Simulation summary

crystal	system	theory	remark	result
melt-quenched amorphous InGaZnO4 (quench rate 3 K/ps)	Ga atom (with a share of the trapped electrons; neighbours O at 1.86, 1.88 and 2.18 Å; nearest metal Zn at 2.44 Å; 1.67 Å from the defect) at an O vacancy holding one H (charge -1; as H on metal; the missing O was bonded to 1 In, 1 Ga and 2 Zn; nearest metals Ga at 1.7 Å, Zn at 1.9 Å, In at 2.4 Å, Zn at 2.5 Å and Ga at 3.5 Å)	DFT-r2SCAN	a learned potential made the glass; it may ionize in a larger cell; metals trap two of the electrons, and in HSE06 such forms are almost never as stable as charge +1	increase in s-electron count within the atomic sphere relative to the same atom without the defect 0.14
a-In–Ga–Zn–O with cation ratio In:Ga:Zn = 4:2:3	O atom (bonded to 4 In; 2.40 Å from the defect) at an O vacancy holding one H (charge +1; as H on metal; the missing O was bonded to 3 In; nearest metals In at 2.0 Å, In at 2.5 Å, Zn at 2.8 Å, In at 2.9 Å and In at 3.3 Å)	DFT-r2SCAN	such values missed their lab check; a learned potential made the glass	electric quadrupole coupling constant C_Q of the O-17 nucleus 2.79 MHz; EFG tensor asymmetry 0.74
PH2* → PH* + H* on the Mo/N-terminated β-Mo2N(001) surface	-	rev-vdW-DF2	not checked against measurements; the program warned about an electronic state	ΔE_rxn (species adsorbed separately) -1.21 eV
amorphous SiO2 slab bearing 4.1 OH per square nanometer of surface	band of the symmetric C-H stretch of CH3 bonded to N (2 modes per cell) at the reacting site after the step O-H* + O-Hf(C5H5)(NMe2)2* → (O)2Hf(C5H5)(NMe2)* + HNMe2 (earlier: HfCp(NMe2)3 binds at O-H and loses NMe2 as HNMe2), lateral cell size 1.5 nm²	rev-vdW-DF2	such values missed their lab check in r2SCAN+rVV10; one small patch, and a learned potential made the glass; the product may have lower forms	intensity-weighted ⟨ν̃_harm⟩ 2873 cm^-1
Rh(211) surface under thermal ALD of Rh with [RhCl(CO)2]2 and CH3OH supplied in turn	doses: 10 Pa for 2 s then 100 Pa for 10 s, with 5 s purges	a mean-field microkinetic model on RPBE//rev-vdW-DF2 (worse than guessing on published processes)	this model missed its lab check; every site acts as a step edge in the model; the model has no sink for the precursor's carbon, so any that stays limits growth; unlimited, CVD-like growth from an endless supply of gas; growth may be false, as it's under a layer whose volatility is assumed	net growth per cycle (GPC) of Rh at 200 °C 10 atoms/nm²; net growth per cycle (GPC) of Rh at 300 °C 1400 atoms/nm²
amorphous indium zinc oxide with an atomic In:Zn ratio of 1:3	O atom (bonded to 1 In and 3 Zn; to 1 In and 2 Zn without the defect; 3.13 Å from the defect) at an O vacancy holding one H (charge -1; as H on metal; the missing O was bonded to 4 Zn; nearest metals Zn at 1.3 Å, Zn at 1.7 Å, Zn at 1.7 Å, Zn at 2.8 Å and In at 3.3 Å)	HSE06 on r2SCAN geometries	such values missed their lab check; a learned potential made the glass; it may ionize in a larger cell; metals trap two of the electrons, and in HSE06 such forms are almost never as stable as charge +1; includes a lasting rearrangement of the glass	electric quadrupole coupling constant C_Q of the O-17 nucleus 2.26 MHz
amorphous TiO2 surface bearing 4.1 OH groups per nm²	tetrakis(dimethylamido)hafnium adsorbed on a full inhibitor layer of aniline (bound by aniline + OH* → C6H6N* + H2O; 2.7 per nm²), lateral cell area: 1.46 nm²	transition-state theory on optB88-vdW//r2SCAN+rVV10	not checked against measurements; one patch of a glass that a learned potential made; with estimated vibrations	Arrhenius activation energy of molecular desorption at 250 °C 2.40 eV; log10 of the rate constant for non-dissociative desorption in s⁻¹ at 150 °C -5.0; log10 of the rate constant for non-dissociative desorption in s⁻¹ at 250 °C 0.5; log10 of the rate constant for non-dissociative desorption in s⁻¹ at 350 °C 4.2
a-In–Ga–Zn–O with cation ratio In:Ga:Zn = 1:3:2	14 O atoms (those within 4 Å of the defect) at an O vacancy holding two H (charge 0; as two H on metals; the missing O was bonded to 2 Ga and 1 Zn; nearest metals Ga at 1.7 Å, Zn at 2.0 Å, Ga at 2.0 Å, Ga at 3.1 Å and In at 3.4 Å)	DFT-r2SCAN	not checked against measurements; a learned potential made the glass	initial-state ⟨EB(defect) − EB(no defect)⟩ for the O 1s level of the same atoms 0.03 eV
polar orthorhombic (Pca21) ZrO2 with Ba on 6.25% of the cation sites and W on 6.25% of the cation sites	stress-free, one quasi-random Zr28Ba2W2O64 cell	r2SCAN+rVV10	-	⟨Z*⟩ of Ba 2.91 e; ⟨Z*⟩ of Zr 5.41 e; ⟨Z*⟩ of W 6.73 e; ⟨Z*⟩ of O -2.67 e
an O vacancy near the interface of SiO2 on Si0.75Ge0.25(001) strained to Si	2.7 Å into the amorphous SiO2 from interface 1, at a site bonded to 2 Si	DFT-r2SCAN	one site in one model; one charge is only metastable; the same calculation in HSE06 missed its lab check	ε(+1/0) − E_VBM, Si0.75Ge0.25 -3.00 eV
a-In–Ga–Zn–O with cation ratio In:Ga:Zn = 2:1:1	O atom (bonded to 1 In and 3 Zn; 3.12 Å from the defect) at an O vacancy (charge 0; the missing O was bonded to 1 In, 1 Ga and 2 Zn; nearest metals In at 1.5 Å, Ga at 1.8 Å, Zn at 1.8 Å, Zn at 2.8 Å and Ga at 3.7 Å)	HSE06 on r2SCAN geometries	such values missed their lab check; a learned potential made the glass	electric quadrupole coupling constant C_Q of the O-17 nucleus 2.11 MHz
Cl on O's site in amorphous In-Ga-Zn oxide (In:Ga:Zn = 5:1:3)	at an O site originally bonded to Ga at 1.79 Å, Zn at 1.88 Å, In at 2.10 Å, Fermi level at the conduction band minimum, against ½Cl2 and ½O2	HISS	a learned potential made the glass; not checked against measurements; one site in one model	E^f (q = +1) 2.44 eV; E^f (q = -1) 3.96 eV
H-terminated Si(001)-(2×1) with nonrebonded SB steps	reaction BCl3(g) + H* → BCl2* + HCl(g) (exchange with a surface group; the two bonds swap partners) at a surface Si atom at a step's edge, 4.73 nm² slab cell	RPBE//r2SCAN+rVV10	not checked against measurements	adsorption energy before reaction (negative if bound) 0.21 eV; overall reaction energy, from separated reactants to separated products 1.06 eV; product-complex energy relative to the separated reactants (products adsorbed, not yet desorbed) 1.15 eV; desorption energy of the volatile product -0.09 eV
gas-phase reaction Rh(allyl)(cod) → Rh(cod) + allyl	cod: 1,5-cyclooctadiene	a collision-limit estimate on r2SCAN-D4//PBE0-D3(BJ)	not checked against measurements	upper-bound log10 k(p→∞) at 200 °C, with k in s⁻¹ -13.6; upper-bound log10 k(p→∞) at 300 °C, with k in s⁻¹ -7.7; upper-bound log10 k(p→∞) at 400 °C, with k in s⁻¹ -3.6
the first intermediate in the aqueous cleavage of the Hf-O bond of Hf(OH)3-OTi(OH)3 (a cluster model of doped or mixed HfO2) by F⁻	3 further explicit waters, etchant at 1 mol/L, a path on which the metal first binds the new group; at this point: with the bond whole and a new group other than water on the metal	ωB97M-V/SMD//B3LYP-D4	-	Hf(central)–O(leaving) Wiberg index 0.61; intrinsic atomic orbital (IAO) charge on the Hf center 1.72 e; intrinsic atomic orbital (IAO) charge of the departing oxygen -0.77 e; new-bond Hf–F Wiberg index 0.62
the reaction Ru(CH2CHCH2)2* → Ru(CH2CHCH2)(CH2CHCH)* + H* on Ru(0001)	-	r2SCAN+rVV10//rev-vdW-DF2	this method puts whole depositions too far uphill	ΔE_rxn (species adsorbed separately) -0.58 eV
the reaction PH2* → PH* + H* on Al/Ni-terminated NiAl(110)	-	rev-vdW-DF2	this method missed its lab check	forward activation barrier from the adsorbed reactant 0.26 eV
La in place of Hf paired with a vacancy of O at the 180° domain wall on (010) in polar orthorhombic (Pca21) HfO2	with the tetragonal pattern reversed and the polar layers in register, which is locally Pbca, charge +1, defect at (0, 0, 0) and (-0.25, -0.25, -0.25) of the non-polar parent's cell, 3-fold O site, one defect per 53 Å² of wall	HSE06 on r2SCAN+rVV10 geometries	not checked against measurements; the defect changes its form as the wall passes; a layer can be half reversed, so the wall's places are only nominal; uncorrected for its images' field, which can attract the wall	trapping energy of the defect at the domain wall, positive if attractive -0.021 eV
gas-phase reaction InMe2(OtBu) → InMe2(OH) + Me2C=CH2	-	PBE0-D3(BJ)	not checked against measurements	single-step barrier height in enthalpy at 298 K 240.6 kJ/mol; one-step activation entropy at 298 K and 1 bar 11 J/(mol K)
gas-phase ion-pair formation e⁻ + Hmmp → CH3OCHC(CH3)2OH⁺ + H⁻ + e⁻	parent molecule: 1-methoxy-2-methyl-2-propanol	PBE0-D3(BJ)//ωB97X-D3(BJ)	not checked against measurements	minimum energy thermochemically required for the reaction at 0 K 9.69 eV
non-crystalline SiCN hydrogenated to 39 at.% H (cell formula Si36N22C28H54)	reaction Si-N + HF → Si-F + H-N of one molecule with one Si-N bond, a single 1.73 Å bond taken as typical, Si under attack has 1 Si–H and 3 Si–N bonds, leaving N bridges 3 Si with angles of 100° and 131° to the attacked bond	PBE0-D3(BJ) on r2SCAN+rVV10 geometries	barely checked against measurements; the glass is a bond-switching model; probably about 0.2 eV too low, to judge by coupled cluster on molecules; the attacked bond doesn't fully break; a higher saddle may lie on the way	energy of the activated complex relative to the free gas and the bare glass 0.89 eV; barrier height from the molecule's lowest-energy configuration adjacent to the bond 1.40 eV
polar orthorhombic HfO2 (space group 29) with cation-site Ba at 6.25% and compensating O vacancies on 3.12% of the O sublattice	(001) layer strained biaxially by +2%, random alloy modelled by a single Hf30Ba2O62 SQS, no domain walls, long axis as 1 and polarization direction as 3, fluorite taken as the nonpolar reference	DFT (LDA)	not checked against measurements	piezoelectric coefficient e33 -2.10 C m⁻²; piezoelectric coefficient e31 -2.30 C m⁻²; piezoelectric coefficient e32 -2.03 C m⁻²; piezoelectric coefficient e15 -0.58 C m⁻²; piezoelectric coefficient e24 0.32 C m⁻²
bcc Mo Σ3[1-10](11 11 -4)/(1 1 16) ATGB	-	DFT-r2SCAN	this method missed its lab check	GBE 1.508 J/m^2; interfacial excess volume per unit area 0.17 Å
single gas-phase pair of neutral Mg and Cl atoms	head-on impact, CM-frame energies, lowest electronic state obtained	scalar-relativistic LDA	not checked against measurements	minimum interatomic separation R_min in a collision at 1 eV 1.613 Å; minimum interatomic separation R_min in a collision at 3 eV 1.543 Å; minimum interatomic separation R_min in a collision at 10 eV 1.388 Å; minimum interatomic separation R_min in a collision at 30 eV 1.160 Å; minimum interatomic separation R_min in a collision at 100 eV 0.841 Å; minimum interatomic separation R_min in a collision at 300 eV 0.607 Å